First-principles data

[r²SCAN+U+rVV10] CrNaPO₄ (space group P2₁/m): lead of parallel spins over the best other order = -10.5 meV per magnetic atom
[r²SCAN+rVV10] ReMoO₄Cl₂ (space group P2₁/m): lead of parallel spins over the best other order = -118.9 meV per magnetic atom
[r²SCAN] AlPtIrUSi (space group P4/nmm): lead of parallel spins over the best other order = -36 meV per magnetic atom
[GGA-PBE] TiCrO₄ (space group P2/c): lead of parallel spins over the best other order = 17.2 meV per magnetic atom
[r²SCAN] MnSbTe (space group P213): lead of parallel spins over the best other order = 75 meV per magnetic atom
[r²SCAN+rVV10] FeRbTe₂ (space group F222): lead of parallel spins over the best other order = -325 meV per magnetic atom
[r²SCAN+U] AuFe₂F₃ (space group C2): lead of parallel spins over the best other order = -12 meV per magnetic atom
[r²SCAN+U+rVV10] Tl3MoCl5 (space group Aem2): lead of parallel spins over the best other order = -165 meV per magnetic atom
[r²SCAN] Fe₅Li₃O₁₂ (space group R3) (remark: the magnetic order is undecided): lead of parallel spins over the best other order = -43 meV per magnetic atom
[r²SCAN] FeMn₂O₄ (space group C2/c): lead of parallel spins over the best other order = -172 meV per magnetic atom
[r²SCAN] MnCoS₂ (space group P6₃mc): lead of parallel spins over the best other order = -209.1 meV per magnetic atom
[r²SCAN] Co₂Ni₃Zn₂Se₇ (space group C2): lead of parallel spins over the best other order = -139 meV per magnetic atom